Compound  Space group  System  Functional  Remark  Result  observed
B2AsSb  R3m  +0.75% uniaxial deformation along [0001]  mBJ  -  directionally averaged hole effective mass (harmonic mean) 0.246 mₑ  -
AlB2N2P  I-4m2  -3.6% uniaxial strain along [100], other dimensions held  r2SCAN meta-GGA  -  directionally averaged hole effective mass (harmonic mean) 0.328 mₑ  -
rock-salt SrTe  Fm-3m  at 0.5 GPa  MS2  -  directionally averaged hole effective mass (harmonic mean) 0.386 mₑ  -
zinc-blende ZnSe  F-43m  -  DFT (PBEsol)  -  directionally averaged hole effective mass (harmonic mean) 0.217 mₑ  hole mass = 0.6 m_e (zincblende, 300 K)
2H-tin(IV) sulfide  P-3m1  +2% (0001) biaxial strain, out-of-plane dimension fixed  PBE+D3  -  directionally averaged hole effective mass (harmonic mean) 0.399 mₑ; strain energy per atom 8.439 meV atom⁻¹; mean biaxial stress (tension positive) 2.771 GPa  -
c-boron monophosphide  -  4 GPa  TPSS  -  directionally averaged hole effective mass (harmonic mean) 0.290 mₑ  -
wurtzite boron nitride  -  -  non-SCC DFTB (tight binding)  -  directionally averaged hole effective mass (harmonic mean) 0.801 mₑ  -
anatase titania  -  -  r2SCAN meta-GGA  -  directionally averaged hole effective mass (harmonic mean) 1.458 mₑ  hole mass = 0.8 m_e (anatase)
GaAl2N3  I4/mmm  in the unit cell of Sc2GaN3  DFT (PBEsol)  -  directionally averaged hole effective mass (harmonic mean) 0.746 mₑ  -
zinc-blende ZnS  F-43m  3 GPa  AM05  -  directionally averaged hole effective mass (harmonic mean) 0.377 mₑ  ZnS (zincblende, F-43m) at ambient pressure: hole mass = 0.59 m_e (300 K)
MgZnO2  P4/mmm  +1.5% shear strain between [001] and [100]  PBE+D3(BJ)  doubtful  directionally averaged hole effective mass (harmonic mean) 0.756 mₑ  -
cubic rubidium sulphide  -  biaxial ε∥ = -0.8%, (001) plane  DFT (PBEsol)  doubtful  directionally averaged hole effective mass (harmonic mean) 2.389 mₑ  -
ZB indium(III) phosphide  -  -  DFT-LDA  -  directionally averaged hole effective mass (harmonic mean) 0.090 mₑ  hole mass = 0.56 m_e (300 K)
Al2NP  Pmc2_1  -  DFT (PBE)  -  directionally averaged hole effective mass (harmonic mean) 0.462 mₑ  -
GaYN2  P3m1  -  DFT (PBEsol)  doubtful  directionally averaged hole effective mass (harmonic mean) 1.696 mₑ  -
rutile stannic oxide  P4_2/mnm  4 GPa  DFT (PBEsol)  -  directionally averaged hole effective mass (harmonic mean) 1.358 mₑ  -
zinc-blende CdTe  F-43m  -  DFT (PBE)  -  directionally averaged hole effective mass (harmonic mean) 0.154 mₑ  hole mass = 0.63 m_e (zincblende, 300 K)
Al3PAs2  P3m1  -  vdW-DF-C09  -  directionally averaged hole effective mass (harmonic mean) 0.268 mₑ  -
antifluorite dilithium selenide  -  +1.6% uniaxial deformation along [001]  DFT (PBE)  -  directionally averaged hole effective mass (harmonic mean) 0.589 mₑ; strain energy per atom 0.836 meV atom⁻¹; uniaxial stress (+ tensile, − compressive) 0.945 GPa  -
BPSe4  I-4  -  r2SCAN meta-GGA  -  directionally averaged hole effective mass (harmonic mean) 0.407 mₑ  -
BeZnS2  P-4m2  -3.6% uniaxial strain along [100], other dimensions held  r2SCAN meta-GGA  -  directionally averaged hole effective mass (harmonic mean) 0.457 mₑ  -
ordered Sc0.5Al0.5N  R3m  -  DFT (PBEsol)  doubtful  directionally averaged hole effective mass (harmonic mean) 2.224 mₑ  -
ordered NbFeSb0.25As0.75  P-43m  -  DFT (PBEsol)  -  directionally averaged hole effective mass (harmonic mean) 0.942 mₑ; polycrystalline shear modulus in the Voigt-Reuss-Hill approximation 98.14 GPa; aggregate Young's modulus Y (VRH) 253.2 GPa; maximum zone-centre vibrational frequency of the computational cell 361.6 cm-1; formation energy referenced to the F-43m phases of NbFeSb and NbFeAs 27.07 meV atom⁻¹; VRH Poisson's ratio 0.290  -
InBN2  P-4m2  -  DFT (PBEsol)  -  directionally averaged hole effective mass (harmonic mean) 0.294 mₑ; polycrystalline shear modulus in the Voigt-Reuss-Hill approximation 113.6 GPa; aggregate Young's modulus Y (VRH) 290.6 GPa; second-order elastic constant C11 397.5 GPa; second-order elastic constant C12 73.52 GPa  -